| Formula | Space group | Case | Theory | Remark | Result | lab value |
|---|---|---|---|---|---|---|
| Th2S2SeH2 | R-3m, rhombohedral | - | r²SCAN+D3(BJ) | doubtful | hole mass (harmonic mean over directions) 1.134 m_e | - |
| Ba2MgF6 | I4/mmm, tetragonal | - | SevenNet-0 (machine-learned potential) | - | bulk modulus 56 GPa | - |
| monoclinic AlNbO4 | - | (110) slab, d_slab = 10.7 Å | rVV10 | - | theoretical band gap 3.5 eV | - |
| Sc4IrCoNi2 | R-3m, rhombohedral | (11-20) slab, d_slab = 11.1 Å | GAM | - | work function 3.6 eV | - |
| Ta4Al2CN | P-3m1, trigonal | (11-20) slab, d_slab = 4.5 Å | HSE06 hybrid DFT | - | work function 3.8 eV | - |
| Pt7Au2 | P-31m | (0001) surface, 13.7 Å film | HSE06 hybrid DFT | doubtful: it includes the strain energy of another functional's geometry | surface energy 1.5 J/m2 | - |
| Pb3SnS4 | Amm2, orthorhombic | neutral Sn-on-S antisite defect (Sn_S) (next to 5 Pb), supercell size: 24 atoms | revTPSS | - | net spin moment of the cell 1.912 μB; largest spin moment on one atom 0.522 μB | - |
| Ag2SiS3 | P21/c | Pt substituting for Ag (4-fold site), 12.5% Pt | DFT (PBEsol) | doubtful: this method may have relaxed the cell to another structure than the given one | largest spin moment on one atom 0.146 μB | - |
| MnFeSn4 | I422 | (100) surface, 9.7 Å film | HISS | - | density of states within about 0.2 eV of the Fermi level 0.357 states/eV per atom; spin polarisation near the Fermi level -13.41 %; largest spin moment on one atom 4.207 μB | - |
| Fr2CuF6 | Fm-3m | Ag substituting for Cu, 1 in 4 | r²SCAN+rVV10 | doubtful: the cells may differ in a second way, such as a distortion that only some of them made, so their differences needn't come from the stated change | substitution energy 1.4 eV | - |
| Fe5O8 | C2/m, monoclinic | (110) slab, d_slab = 4.8 Å | r²SCAN+rVV10 | - | largest spin moment on one atom 3.920 μB | - |
| AlAs | - | (110) slab, d_slab = 6.0 Å | DFT (PBEsol) | - | electron affinity 5.1 eV | AlAs (zincblende, F-43m): electron affinity = 3.5 eV (298 K) |
| monoclinic Pt3Si | - | Ag dopant on a Pt site (Ag_Pt) (site 2 of 3), 1/24 substitution | HSEsol | - | density of states within about 0.4 eV of the Fermi level 0.199 states/eV per atom | - |
| YZr5N6 | C2/m, monoclinic | (010) slab, d_slab = 9.7 Å | HSE06 hybrid DFT | - | work function 2.5 eV | - |
| Ca3Sb2S4Te2 | C2/m, monoclinic | neutral H interstitial defect (H_i), supercell size: 33 atoms | HSE06+D3(BJ) | - | theoretical widest gap near the Fermi level 0.908 eV; theoretical gap between filled and empty levels 0.000 eV | - |
| Tl2GeF6 | Fm-3m | (110) surface, 6.0 Å film | DFT (PBEsol) | - | surface energy 0.1 J/m2 | - |
| gray As | - | nanosheet, 2L | rVV10 | - | theoretical smallest direct gap 0.859 eV | bulk As (black arsenic, Cmce): band gap = 0.3 eV (direct, bulk) |
| HgInCl | I4/mmm | Pb substituting for In, 1 in 10 | r²SCAN+rVV10 | - | density of states within about 0.4 eV of the Fermi level 0.194 states/eV per atom | - |
| Sc6CuTe2 | P-62m, hexagonal | - | HSE06 hybrid DFT | - | density of states within about 0.4 eV of the Fermi level 0.716 states/eV per atom; shear modulus (Hill average) 49.74 GPa; Young's modulus (Hill average) 122.5 GPa; elastic constant C11 140.5 GPa; elastic constant C12 52.80 GPa; elastic constant C13 44.77 GPa | - |
| W2MoAl3N6 | P3m1, trigonal | - | r²SCAN+rVV10 | - | density of states within about 0.4 eV of the Fermi level 0.280 states/eV per atom; spin polarisation near the Fermi level -26.57 %; largest spin moment on one atom 0.332 μB | - |
| Cd4HgSe2Te3 | R3m | (010) surface, 4.5 Å film | r2SCAN meta-GGA | - | electron affinity 3.5 eV | - |
| Ti8Ta2C5 | P-1, triclinic | neutral Ta-site vacancy (V_Ta), supercell size: 30 atoms | DFT (PBEsol) | - | density of states within about 0.4 eV of the Fermi level 0.610 states/eV per atom | - |
| Sc3GaN4 | C2/m, monoclinic | Ge dopant on a Ga site (Ge_Ga), 1/4 substitution | HSE06 hybrid DFT | - | theoretical widest gap near the Fermi level 1.578 eV; theoretical gap between filled and empty levels 0.000 eV | - |
| SrBeAsH | P3m1, trigonal | (11-20) slab, d_slab = 4.0 Å | PBEsol+D3(BJ) | - | electron affinity 2.6 eV | - |
| K2CdCl4 | C2/m, monoclinic | (100) slab, d_slab = 17.2 Å | DFT-LDA | - | theoretical band gap 3.4 eV | - |
| In2Te3 | - | Sn dopant on an In site (Sn_In) (site 1 of 2) in a sheet, 1/14 substitution | DFT (PBEsol) | - | work function 5.0 eV | - |
| In4GaP5 | I-4m2, tetragonal | (100) slab, d_slab = 4.1 Å | HSEsol | - | electron affinity 3.7 eV | - |
| Hf2ZrIrAu2Al3 | Amm2, orthorhombic | Nb dopant on a Zr site (Nb_Zr), 1/4 substitution | r²SCAN+D3(BJ)-ATM | - | density of states within about 0.4 eV of the Fermi level 0.464 states/eV per atom | - |
| Mg3Ga2SnO8 | Cm, monoclinic | - | GW (G₀W₀@r²SCAN) | - | theoretical widest gap near the Fermi level 4.591 eV; theoretical gap between filled and empty levels 4.591 eV | - |
| Be8S7O | Imm2, orthorhombic | - | HSE06 hybrid DFT | - | volume 14 Å³/atom | - |
| Zr2Co3Al | P63/mmc | (10-10) surface, 13.1 Å film | DFT-LDA | - | density of states within about 0.2 eV of the Fermi level 0.982 states/eV per atom | - |
| Ca3Mg2Au3 | P-31m, trigonal | - | OFR2 | - | density of states within about 0.4 eV of the Fermi level 0.539 states/eV per atom | - |